1. InGaZnO$_{4}$ (amorphous, low density, 5.24 g/cm³), O atom (bonded to 2 In and 1 Zn; 3.38 Å from the defect) at interstitial H (charge -1; as H on metal; nearest metals Zn at 1.7 Å, Zn at 1.8 Å, Zn at 3.5 Å, Ga at 3.6 Å and In at 3.7 Å): r2SCAN meta-GGA (remark: such values missed their lab check; a learned potential made the glass; usually not the lowest form at this charge; includes a lasting rearrangement of the glass) C_Q(¹⁷O) 5.40 MHz, quadrupole asymmetry parameter η 0.38